compound  symmetry  case  functional  remark  result
orthorhombic RbTbCdTe3  Cmcm  -  GGA-PBEsol  not the ground state  lattice constant a 4.458 Å; lattice constant b 16.09 Å; lattice constant c 11.63 Å
monoclinic Co5Pt2  C2/m  -  r²SCAN  -  magnetic moment 1.45 μB per atom
FeZrBr6  C2/m  -  rVV10  -  largest spin moment on one atom 3.463 μB
trigonal Ca2CdI6  P-31m  neutral V_Ca, 27-atom cell  rVV10  -  net spin moment of the cell 2 μB; largest spin moment on one atom 0.326 μB
monoclinic Zr7TaAu2C4As2  Cm  far pair  HSE  doubtful: it includes the strain energy of another functional's geometry  interaction energy of the pair (negative for attraction) -0.004 eV
Ru5Co  R32  (10-10) surface, 6.6 Å film  PET-OMat-S (machine-learned potential)  -  surface energy 3.08 J/m²
orthorhombic IrNiGe2  Pmc21  -  GGA-PBEsol  -  elastic Debye temperature 352.5 K
monoclinic In2Al5As6Sb  Cm  neutral As_In (next to 1 As and 3 Sb), 42-atom cell  B1WC  -  calculated widest gap near the Fermi level 1.124 eV; calculated gap between filled and empty levels 1.124 eV
RuPtNi2Al4  P4mm  (110) surface, 8.5 Å film  HSE  -  density of states within about 0.2 eV of the Fermi level 0.247 states/eV per atom
orthorhombic MgCuO2  Cmme  neutral V_O (6-fold site), 32-atom cell  GGA-PBEsol  -  density of states within about 0.4 eV of the Fermi level 0.263 states/eV per atom
monoclinic Sr2Cu2HfSe5  C2/m  -  r²SCANh  -  calculated widest gap near the Fermi level 0.873 eV; calculated gap between filled and empty levels 0.873 eV
monoclinic Rb2BaSn2Se4  C2/m  -  GGA-PBEsol  -  calculated smallest direct gap 0.721 eV
MnP-type platinum monogermanide  Pnma  (110) surface, 9.4 Å film  r²SCAN+SOC  -  work function 4.79 eV
tetragonal HfTi3Pd2  P4mm  neutral V_Pd (8-fold site), 24-atom cell  r²SCAN  -  mean outward shift of the defect site's first shell of neighbours -0.077 Å; largest shift of a host atom 0.083 Å
1T-palladium diselenide  P-3m1  freestanding sheet, 2 layers  r²SCAN+D3(BJ)  -  mean distance to the nearest neighbour 2.507 Å; height between the outermost atoms 7.638 Å; mean spacing of the layers 4.996 Å
cubic Ti6ZnSn  Pm-3  neutral V_Zn, 32-atom cell, from the pure elements  r²SCAN  -  formation energy 3.56 eV